Computed values

Mg3 Se1 Te2 (Imm2, orthorhombic) by r2SCAN meta-GGA => electron effective mass m* 0.21 m0
C1 Hf2 N1 (R-3m, rhombohedral), -3% biaxial strain in the (0001) plane by DFT (PBEsol) (remark: doubtful) => strain energy per atom 40.21 meV per atom